When the (0 0 1) facet of Ca₄Cd₃Hf₈O₂₄Zn in P1̄ is calculated with the study of adsorption in HSE06+D4 (starting from r²SCAN's structures), the ΔE_ads of F (HSE06-D4) is 2.38 eV.